Computed values

According to HSEsol, Ir₂BiSbSe₂ in P2₁, #4 (remark: doubtful: it includes the strain energy of another functional's geometry) has an energy of mixing ΔE_mix (reference states: IrBiSe and IrSbSe, both in space group P213) of 6.079 meV per atom.
At the BLYP level, Ir4BiSb3Se4 in R3 (remark: doubtful: it includes the strain energy of another functional's geometry) shows an energy of mixing ΔE_mix (reference states: IrBiSe and IrSbSe, both in space group P213) of 4.196 meV per atom.